DFT results

r2SCAN predicts that Be3ZnO4 (space group Amm2) (+2.25% uniaxial strain along [010], other dimensions held) has a hole mass (harmonic mean over directions) of 1.380 m_e.

PBEsol predicts that BaCaMg4P4 (space group P2/m) (+3% biaxial strain in the (100) plane, other dimensions held) has a hole mass (harmonic mean over directions) of 0.323 m_e, an energy relative to the unstrained cell of 17.24 meV/atom and a mean in-plane stress, positive in tension of 3.804 GPa.

PBE+D3 predicts that In4TeSe2S (space group P3m1) (remark: doubtful: the gap is so narrow that the bands may be inverted) has a hole mass (harmonic mean over directions) of 0.168 m_e.

GFN1-xTB (tight binding) gives TiO2(B) (space group C2/m) (-3% uniaxial strain along [010], other dimensions held) a hole mass (harmonic mean over directions) of 2.752 m_e, an energy relative to the unstrained cell of 7.884 meV/atom and a uniaxial stress, positive in tension of -8.377 GPa. Experimentally, unstrained TiO2 (anatase, I41/amd) has a hole mass of 0.8 m_e (298 K).

r2SCAN predicts that ordered Mg0.5Zn0.5O (space group P3m1) (-3% biaxial strain in the (10-10) plane) has a hole mass (harmonic mean over directions) of 1.260 m_e, an energy relative to the unstrained cell of 20.58 meV/atom and a mean in-plane stress, positive in tension of -12.13 GPa.

GLLB-SC predicts that SbI3 (space group P63) (-2.4% uniaxial strain along [11-20]) has a hole mass (harmonic mean over directions) of 2.445 m_e.

r2SCAN predicts that In3Ga2Al3P8 (space group Cm) (-0.75% biaxial strain in the (001) plane) has a hole mass (harmonic mean over directions) of 0.286 m_e, an energy relative to the unstrained cell of 1.388 meV/atom and a mean in-plane stress, positive in tension of -1.296 GPa.

PBE+U predicts that Hf2ZrSiO8 (space group P2) (remark: doubtful) has a hole mass (harmonic mean over directions) of 3.323 m_e.

PBE gives Ga6AlP7 (space group R3m) a hole mass (harmonic mean over directions) of 0.223 m_e.

GLLB-SC gives ZnAl2O4 spinel (remark: doubtful) a hole mass (harmonic mean over directions) of 0.999 m_e.

PBEsol predicts that RbAgO (space group I4/mmm) (-0.5% biaxial strain in the (100) plane) (remark: doubtful) has a hole mass (harmonic mean over directions) of 3.593 m_e.

r2SCAN gives InGa3Al2N6 (space group Cm) (+1% biaxial strain in the (001) plane) (remark: doubtful) a hole mass (harmonic mean over directions) of 0.647 m_e.

PBEsol gives ordered Ge0.5Si2.5N4 (space group Pm) (-1.5% biaxial strain in the (001) plane) a hole mass (harmonic mean over directions) of 1.150 m_e, an energy relative to the unstrained cell of 6.927 meV/atom and a mean in-plane stress, positive in tension of -6.836 GPa.

PBE gives Ga2CS (space group R3m) (+2% uniaxial strain along [0001], other dimensions held) a hole mass (harmonic mean over directions) of 0.292 m_e, an energy relative to the unstrained cell of 1.648 meV/atom and a uniaxial stress, positive in tension of 1.489 GPa.

revTPSS predicts that Sn2GeSiO8 (space group Imm2) has a hole mass (harmonic mean over directions) of 1.355 m_e.

LDA+U gives MgTiS3 (space group P4mm) (remark: doubtful) a hole mass (harmonic mean over directions) of 0.832 m_e.

PBE gives Y2Sc2InN5 (space group R3m) a hole mass (harmonic mean over directions) of 0.428 m_e.

PBEsol gives Na5LiF6 (space group C2/m) (-1% uniaxial strain along [100]) a hole mass (harmonic mean over directions) of 2.507 m_e, an energy relative to the unstrained cell of 0.307 meV/atom and a uniaxial stress, positive in tension of -0.846 GPa.

GLLB-SC gives Ba3ZrTi2O9 (space group P4mm) (at 15 GPa) (remark: doubtful) a hole mass (harmonic mean over directions) of 1.538 m_e.

r2SCAN gives ordered AlSb0.25As0.75 (space group P3m1) a hole mass (harmonic mean over directions) of 0.286 m_e.

GLLB-SC predicts that Sr2SnS4 (space group Ama2) (+2% uniaxial strain along [100], other dimensions held) has a hole mass (harmonic mean over directions) of 1.463 m_e.

r2SCAN gives YScAl4N6 (space group Cm) (+1.5% biaxial strain in the (001) plane) a hole mass (harmonic mean over directions) of 0.539 m_e, an energy relative to the unstrained cell of 3.174 meV/atom and a mean in-plane stress, positive in tension of 3.688 GPa.

AM05 gives Ba2ZrTiO6 (space group Pmm2) (-0.75% biaxial strain in the (001) plane) (remark: doubtful) a hole mass (harmonic mean over directions) of 1.299 m_e.

PBEsol predicts that KLaSn2O6 (space group P4/mmm) (-3% uniaxial strain along [001]) (remark: doubtful) has a hole mass (harmonic mean over directions) of 1.781 m_e.